{"compound": "monoclinic RbSnH", "space_group": "P2_1/m", "method": "HSE06", "calculated band gap [eV]": 1.0}
{"compound": "hexagonal BaAu3Ga2", "space_group": "P6/mmm", "system": "lattice parameters set to BaPd3Ga2 values", "method": "PBEsol", "mean distance to the nearest neighbour [Å]": 2.699, "mean distance from the Au site to its 8 nearest neighbours [Å]": 2.718}
{"compound": "tetragonal LaNbS4", "space_group": "I4_1/a", "method": "r2SCAN0", "calculated band gap [eV]": 3.0}
{"compound": "tetragonal ZrGeO4", "space_group": "I4_1md", "method": "r2SCAN+rVV10", "electron effective mass [m_e]": 0.40}
{"compound": "MgPdZn2", "space_group": "I4/mmm", "method": "PET-MAD-S 1.6 (machine-learned potential)", "remark": "without LO-TO splitting", "highest zone-center phonon [cm-1]": 278}
{"compound": "trigonal Sn2SiC", "space_group": "P3m1", "method": "r2SCAN", "volume [Å³/atom]": 21}
{"compound": "tetragonal BeZnSe2", "space_group": "I-42d", "method": "DD-r2SCANH", "calculated smallest direct gap [eV]": 3.986}
{"compound": "tetragonal ordered MgMnSn0.25Si0.5Ge0.25", "space_group": "I4mm", "method": "r2SCAN", "density [g/cm³]": 4.338, "mean distance to the nearest neighbour [Å]": 2.622, "lattice constant a [Å]": 5.745, "lattice constant c [Å]": 13.09, "mean distance from Si to its 4 nearest neighbours [Å]": 2.503, "mean distance from Sn to its 4 nearest neighbours [Å]": 2.709}
{"compound": "cubic LiHfIrSn", "space_group": "F-43m", "method": "MS2", "calculated smallest direct gap [eV]": 2.273}
{"compound": "rhombohedral ordered Cd0.5Hg0.25Zn0.25S", "space_group": "R3m", "method": "r2SCAN", "hole mass (harmonic mean over directions) [m_e]": 0.337}
{"compound": "zinc-blende CdSe", "space_group": "F-43m", "system": "-1% uniaxial strain along [110]", "method": "r2SCAN", "energy relative to the unstrained cell [meV/atom]": 0.452, "uniaxial stress, positive in tension [GPa]": -0.440}
{"compound": "Na2CdZn3AlGaS8", "space_group": "P1", "method": "PBEsol", "remark": "without LO-TO splitting", "highest zone-center phonon [cm-1]": 444}